Calculated properties

* Rb<sub>3</sub>SeF in Pm-3m: r2SCAN+rVV10 energy spacing of the two uppermost valence bands 0.00 eV
* silver gallium vanadium oxide AgGa<sub>2</sub>VO<sub>6</sub> in C2/c: r2SCAN energy spacing of the two uppermost valence bands 0.00 eV
* C<sub>7</sub>H<sub>12</sub>O<sub>4</sub> in C2: r2SCAN+rVV10 energy spacing of the two uppermost valence bands 0.04 eV
* CaGe<sub>7</sub>N<sub>10</sub> in Pc: r2SCAN energy spacing of the two uppermost valence bands 0.00 eV